Simulation summary

| formula | space group | case | theory | E_surf [J/m2] |
|---|---|---|---|---|
| Sr4Ga3Ge | Amm2 | (001) surface | r²SCAN | 0.4 |